Simulation summary

Formula; Symmetry; Theory; Enthalpy of formation [eV per atom]
Ca2YbCu2O4Br2; I4/mmm; r2SCAN+rVV10; -2.21
Hf2Mn7; C2/m; r²SCAN; -0.07
rock-salt ThGe; -; r²SCAN; -0.91
Fr2AuSbCl6; Fm-3m; r2SCAN+rVV10; -1.43